| formula | space group | system | functional | remark | result |
|---|---|---|---|---|---|
| β-Si3N4 | - | pair made of a phosphorus-for-silicon substitution and a carbon-for-nitrogen substitution, charge -1, spin 1/2, on the N site with 3 Si at a mean 1.74 Å, about Cs symmetry, nucleus: N with 2 Si at 1.68 to 1.71 Å and 1 P at 1.82 Å, 1.82 Å from the atom with the most spin, mean of 2 alike | PBEsol on HSE06 geometries | this charge is never the stable one | isotropic part of the nitrogen-14 hyperfine tensor 87.0 MHz; ¹⁴N anisotropic hyperfine constant b (A∥ = a + 2b) 5.27 MHz; e²Qq/h (¹⁴N) -2.38 MHz; Voronoi atomic spin population ρ 0.145 electrons |
| wurtzite AlN | #186 | pair made of a nitrogen self-interstitial and a hydrogen interstitial, charge -1, spin 1/2, about Cs symmetry, nucleus: N with 4 Al at 1.82 to 2.00 Å, 2.34 Å from the atom with the most spin | r²SCAN on HSE06 geometries | this charge is never the stable one; in a test radical the isotropic part was over 25% off the all-electron value | isotropic part of the nitrogen-14 hyperfine tensor 30.5 MHz; ¹⁴N anisotropic hyperfine constant b (A∥ = a + 2b) 6.23 MHz |
| sinoite (Si2N2O) | - | pair made of an oxygen monovacancy and a boron-for-silicon substitution, charge 0, spin 1/2, about C1 symmetry, nucleus: N with 3 Si at 1.71 to 1.74 Å, 1.74 Å from the atom with the most spin | r²SCAN on HSE06 geometries | in a test radical the isotropic part was over 25% off the all-electron value | isotropic part of the nitrogen-14 hyperfine tensor 32.7 MHz; ¹⁴N anisotropic hyperfine constant b (A∥ = a + 2b) 3.40 MHz |
| α-GaN | - | pair made of a gallium monovacancy and a boron-for-gallium substitution, charge -1, spin 1, about C1 symmetry, nucleus: N with 3 Ga at 1.92 to 1.93 Å, 3.63 Å from the atom with the most spin | r²SCAN on HSE06 geometries | in a test radical the isotropic part was over 25% off the all-electron value | isotropic part of the nitrogen-14 hyperfine tensor 29.5 MHz; ¹⁴N anisotropic hyperfine constant b (A∥ = a + 2b) 17.9 MHz |